[DD-r²SCAN] m-O₂Zr, carbon-for-oxygen substitution, in its lowest form at each charge (remark: the supercell may bias an open shell's anisotropy; not checked against measurements): strain derivative of the defect formation energy, dE_f/dε, for biaxial tension in the (001) plane, q = +3, EF at the VBM = -37 meV/%, strain derivative of the defect formation energy under uniaxial tension along [100], charge state +3, Fermi level at the VBM = 81 meV/%
[HSE06 hybrid DFT] β-N₄Si₃, rhodium-for-silicon substitution, in its lowest form at each charge (remark: the supercell may bias an open shell's anisotropy; not checked against measurements): strain derivative of the defect formation energy, dE_f/dε, for biaxial tension in the (001) plane, q = -1, EF at the VBM = -161 meV/%, dE_f/dε for uniaxial stress ∥ [100] (ε > 0 in tension, q = -1, EF = E_VBM, min. over orientations) = -165 meV/%, maximum strain derivative of the defect formation energy over orientations, uniaxial tension along [100], charge state -1, Fermi level at the VBM = 21 meV/%
[r2SCAN meta-GGA] monoclinic HfO₂ (P2₁/c), nitrogen-for-oxygen substitution complexed with a magnesium-for-hafnium substitution, in its lowest form at each charge (remark: the supercell may bias an open shell's anisotropy; not checked against measurements): slope of the defect formation energy versus biaxial strain in the (001) plane (tensile positive) for charge state 0 = -7 meV/%, strain coefficient of the formation energy for uniaxial stress along [100], tension positive, charge state q = 0 = -46 meV/%
[HSE06 hybrid DFT] ordered Hf₀.₅Zr₀.₅O₂ (Pc), manganese-for-hafnium substitution, an ordered alloy, in its lowest form at each charge (remark: the supercell may bias an open shell's anisotropy; not checked against measurements): strain derivative of the defect formation energy, dE_f/dε, for biaxial tension in the (001) plane, q = -1, EF at the VBM = 79 meV/%, strain derivative of the defect formation energy under uniaxial tension along [100], charge state -1, Fermi level at the VBM = 27 meV/%
[DD-r²SCAN] corundum (Al₂O₃), iron-for-aluminum substitution, in its lowest form at each charge (remark: the supercell may bias an open shell's anisotropy; not checked against measurements): slope of the defect formation energy versus biaxial strain in the (001) plane (tensile positive) for charge state 0 = -125 meV/%, strain coefficient of the formation energy for uniaxial stress along [100], tension positive, charge state q = 0 = -44 meV/%
[HSEsol] hafnon (HfO₄Si), boron-for-silicon substitution, in its lowest form at each charge (remark: the supercell may bias an open shell's anisotropy; not checked against measurements): slope of the defect formation energy versus biaxial strain in the (001) plane (tensile positive) for charge state 0 = 52 meV/%, minimum ∂E_form/∂ε over orientations, uniaxial tension along [100] with lateral relaxation, charge state 0 = -6 meV/%, strain derivative of the defect formation energy for uniaxial stress along [100] (tensile strain positive), charge state 0, maximum over defect orientations = 55 meV/%
[DD-r²SCAN] MgO (Fm-3m), Li on Mg's site, in its lowest form at each charge (remark: the supercell may bias an open shell's anisotropy; not checked against measurements): biaxial strain coefficient of the defect formation energy ((001) plane, tensile positive), lowest value over all orientations, charge state 0 = -18 meV/%, upper bound over defect orientations of the formation energy change per unit tensile biaxial strain in the (001) plane, defect charge 0 = -3 meV/%, minimum ∂E_form/∂ε over orientations, uniaxial tension along [110] with lateral relaxation, charge state 0 = -9 meV/%, strain derivative of the defect formation energy for uniaxial stress along [110] (tensile strain positive), charge state 0, maximum over defect orientations = -1 meV/%
[HSE06 hybrid DFT] bixbyite In2O3 (Ia-3), Ru on In's site, in its lowest form at each charge (remark: the supercell may bias an open shell's anisotropy; not checked against measurements): min. slope of formation energy vs. (001) biaxial tensile strain across orientational variants of the defect, q = +1, EF = VBM = 49 meV/%, (dE_f/dε_∥)_max over orientations, (001) biaxial strain, tension positive, q = +1, EF = E_VBM = 79 meV/%, dE_f/dε for uniaxial stress ∥ [110] (ε > 0 in tension, q = +1, EF = E_VBM, min. over orientations) = 15 meV/%, maximum strain derivative of the defect formation energy over orientations, uniaxial tension along [110], charge state +1, Fermi level at the VBM = 37 meV/%
[r2SCAN meta-GGA] alpha-quartz SiO2 (P3221), N on O's site next to interstitial Cu, in its lowest form at each charge (remark: the supercell may bias an open shell's anisotropy; not checked against measurements): strain derivative of the defect formation energy, dE_f/dε, for biaxial tension in the (001) plane, q = +2, EF at the VBM = -30 meV/%, dE_f/dε for uniaxial stress ∥ [100] (ε > 0 in tension, q = +2, EF = E_VBM, min. over orientations) = -28 meV/%, maximum strain derivative of the defect formation energy over orientations, uniaxial tension along [100], charge state +2, Fermi level at the VBM = 8 meV/%
[HSE06 hybrid DFT] rutile GeO₂, nitrogen-for-oxygen substitution, in its lowest form at each charge (remark: the supercell may bias an open shell's anisotropy; not checked against measurements): slope of the defect formation energy versus biaxial strain in the (001) plane (tensile positive) for charge state 0 = -35 meV/%, strain coefficient of the formation energy for uniaxial stress along [100], tension positive, charge state q = 0 = -10 meV/%
[HSE06 hybrid DFT] GaInO₄Zn (P2/m), oxygen–gallium divacancy, with its cations ordered, in its lowest form at each charge (remark: the supercell may bias an open shell's anisotropy; not checked against measurements): slope of the defect formation energy versus biaxial strain in the (001) plane (tensile positive) for charge state 0 = -102 meV/%, strain coefficient of the formation energy for uniaxial stress along [100], tension positive, charge state q = 0 = -19 meV/%
[DD-r²SCAN] monoclinic Ga₂O₃, silicon-for-gallium substitution complexed with a carbon-for-oxygen substitution, in its lowest form at each charge (remark: the supercell may bias an open shell's anisotropy; not checked against measurements): slope of the defect formation energy versus biaxial strain in the (001) plane (tensile positive) for charge state 0 = -74 meV/%, strain coefficient of the formation energy for uniaxial stress along [100], tension positive, charge state q = 0 = -10 meV/%
[DD-r²SCAN] cassiterite (O₂Sn), nitrogen-for-oxygen substitution complexed with a nitrogen-for-oxygen substitution, in its lowest form at each charge (remark: the supercell may bias an open shell's anisotropy; not checked against measurements): strain derivative of the defect formation energy, dE_f/dε, for biaxial tension in the (001) plane, q = -1, EF at the VBM = -102 meV/%, dE_f/dε for uniaxial stress ∥ [100] (ε > 0 in tension, q = -1, EF = E_VBM, min. over orientations) = -31 meV/%, maximum strain derivative of the defect formation energy over orientations, uniaxial tension along [100], charge state -1, Fermi level at the VBM = -10 meV/%
[DD-r²SCAN] zircon (O₄SiZr), oxygen divacancy, in its lowest form at each charge (remark: the supercell may bias an open shell's anisotropy; not checked against measurements): strain derivative of the defect formation energy, dE_f/dε, for biaxial tension in the (001) plane, q = +1, EF at the VBM = -17 meV/%, dE_f/dε for uniaxial stress ∥ [100] (ε > 0 in tension, q = +1, EF = E_VBM, min. over orientations) = -36 meV/%, maximum strain derivative of the defect formation energy over orientations, uniaxial tension along [100], charge state +1, Fermi level at the VBM = 20 meV/%
[DD-r²SCAN] anatase O₂Ti (I4₁/amd), manganese-for-titanium substitution, in its lowest form at each charge (remark: the supercell may bias an open shell's anisotropy; not checked against measurements): strain derivative of the defect formation energy, dE_f/dε, for biaxial tension in the (001) plane, q = -2, EF at the VBM = -177 meV/%, strain derivative of the defect formation energy under uniaxial tension along [100], charge state -2, Fermi level at the VBM = -71 meV/%
[HSE06 hybrid DFT] fluorite CaF₂, fluorine self-interstitial, in its lowest form at each charge (remark: the supercell may bias an open shell's anisotropy; not checked against measurements): slope of the defect formation energy versus biaxial strain in the (001) plane (tensile positive) for charge state 0 = -58 meV/%, minimum ∂E_form/∂ε over orientations, uniaxial tension along [110] with lateral relaxation, charge state 0 = -29 meV/%, strain derivative of the defect formation energy for uniaxial stress along [110] (tensile strain positive), charge state 0, maximum over defect orientations = -1 meV/%